Q: What does revPBE give for a (100)-cut slab of In3PAsSb (thickness ≈ 9 Å, indexed as {100} in the underlying tetragonal cell, Bi substituted for the outermost As)?
A: The electron affinity is 3.84 eV.

Q: What does revPBE+D3(BJ) give for the (11-20) surface of In3P2As (P3m1) (8.3 Å film)?
A: The electron affinity is 3.71 eV.

Q: What does PBE give for a 2D sheet of BiSbTe3 (P2/m) (1 layer thick)?
A: The electron affinity is 4.24 eV.

Task: estimate the HSE03 result for the (100) surface of In3NAs2 (Imm2) (4.0 Å film).
Answer: electron affinity 3.49 eV

Task: estimate the LDA result for a sheet of BiSb5Se2Te7 (Cm) (1 layer) (remark: doubtful).
Answer: electron affinity 4.55 eV

Task: estimate the PBEsol result for the (001) facet of Cu2S (P43212) (t_film = 7.8 Å).
Answer: electron affinity 3.78 eV
Experimentally, Cu2S (phase not stated) has an electron affinity of 4.3 eV.

Q: What does PBE+D2 give for a sheet of 3R-MoS2 (R3m) (1 layer)?
A: The electron affinity is 4.13 eV.
Experiment gives MoS2 (P63/mmc) an electron affinity of 4 eV.

Task: estimate the r2SCAN result for the (11-20) surface of KCaCO3F (P-6m2) (10.3 Å film).
Answer: electron affinity 1.36 eV

Q: What does HSE06@PBE give for the (11-20) facet of wurtzite Si0.5Ge0.5 (3.9 Å layer with hydrogen surface passivation)?
A: The electron affinity is 2.26 eV.

Task: estimate the HSE06@PBE result for the (110) surface of 3C-SiC (F-43m) (6.2 Å film, hydrogen-capped).
Answer: electron affinity 2.33 eV

Q: What does LDA give for the (101) facet of InTe (I4/mcm) (t_film = 5.4 Å)?
A: The electron affinity is 4.34 eV.

Task: estimate the PBE+D3 result for a 2D sheet of Sb2S3 (R-3m) (2-layer slab).
Answer: electron affinity 5.24 eV

Q: What does PBE give for a sheet of Ge4TeSe3?
A: The electron affinity is 3.40 eV.

Q: What does HSEsol give for the (11-20) facet of ordered PbS0.5Te0.5 (R-3m) (t_film = 6.7 Å)?
A: The electron affinity is 4.48 eV.

Q: What does PBE give for the (11-20) facet of ordered ZnS0.5Se0.5 (R3m) (t_film = 7.8 Å)?
A: The electron affinity is 3.59 eV.

Q: What does PBEsol give for the (11-20) facet of MgCd2SeTe2 (P3m1) (t_film = 6.7 Å)?
A: The electron affinity is 3.67 eV.